According to optB86b-vdW, a bilayer of α-In2Se3-type Ga2S3 (fourfold side up) on α-In2Se3-type Ga2S3 (fourfold side down) in AbBcA CaBbC stacking (bottom-up stacking notation, uppercase anions) (remark: not checked against measurements; sensitive to the choice of valence shells) has an energy relative to AbBcA BcAaB stacking of 9.35 meV per unit cell and a spacing of the atomic planes bounding the van der Waals gap of 3.112 Å.

According to LDA, a bilayer of α-In2Se3 (fourfold side up) on α-In2Se3 (fourfold side down) in AbBcA AbCcA stacking (bottom-up stacking notation, uppercase anions) (remark: not checked against measurements) has an energy relative to AbBcA BcAaB stacking of 112.29 meV per unit cell and a spacing of the atomic planes bounding the van der Waals gap of 3.716 Å.

According to HSE06-D3(BJ) on r2SCAN+rVV10 geometries, a bilayer of α-In2Se3-type Ga2Se3 (fourfold side up) on α-In2Se3-type Ga2Se3 (fourfold side down) midway between AbBcA BcAaB and AbBcA CaBbC stacking (bottom-up stacking notation, uppercase anions) (remark: not checked against measurements; sensitive to the layer spacing, which this method didn't relax) has an energy relative to AbBcA BcAaB stacking of 34.81 meV per unit cell.